DFT results

[r²SCAN+rVV10] InSiSe₃ [P2₁/c]: first-step mass loss due to Se release = 41.6 %
[r²SCAN+rVV10] KInSe₂ [R3̄m]: first-step mass loss due to Se release = 12.7 %
[r²SCAN+rVV10] SrHf₂Se₄ [Cmcm]: first-step mass loss due to Se release = 10.4 %
[r2SCAN] K₂CuNbSe₄ [Fddd], species: Se, start: crystal: first-step mass loss due to Se release = 11.5 %
[r²SCAN+rVV10] Al₃SbSe₄ [P2₁/m]: first-step mass loss due to Se release = 15.2 %
[r²SCAN+rVV10] K₃Sr₂Y₃Se₈ [Pm]: first-step mass loss due to Se release = 39.8 %
[r²SCAN+rVV10] Y₃ThPSe₅ [P2₁/m]: first-step mass loss due to Se release = 4.3 %
[r²SCAN+rVV10] CsSbSe2 [C2/c]: first-step mass loss due to Se release = 19.1 %
[r2SCAN] Rb2Cu2TiSe4 [P222]: first-step mass loss due to Se release = 11.9 %